Within DFT (PBEsol), orthorhombic Ca3SnF2 (space group Cmcm, orthorhombic) (at 0.5 GPa) is found to have a volume per atom of 22 A^3/atom.
trigonal PdRu6Sn4 (space group P3m1, trigonal) (at 9 GPa) was studied in vdW-DF2 (remark: doubtful), where its volume per atom equals 18 A^3/atom.